compound	space group	case	functional	volume [Å³/atom]
SnGeSiN4	No. 11	biaxially strained by -1% in the (001) plane	MACE-MPA-0+D3(BJ) (machine-learned potential)	13.0